DFT results

dihafnium silicide (space group I4/mcm), Ga replacing Hf, 1/16 substitution / PET-OMat-S (machine-learned potential) / energy of substitution 1.55 eV